Within r²SCAN, Ca2Ni4Sn3Zn (space group P-4m2) is found to have an ε2 at 3 eV excluding the intraband (Drude) term of 7.4 and an ε2 at 5 eV excluding the intraband (Drude) term of 5.8.
Within HSE06, In2Se (space group P63/mmc) is found to have a calculated SOC-corrected band gap of 0.00 eV.
CuF6NiTl2 (space group P4/mmm) was studied in HSE06, where its highest Ni on-site moment magnitude within atom-centered spheres equals 1.75 Bohr magnetons and its highest Cu on-site moment magnitude within atom-centered spheres equals 0.84 Bohr magnetons.
Mg4RhAu2 (space group R-3m) was studied in r²SCAN, where its density of states at the Fermi energy equals 0.38 per eV per atom.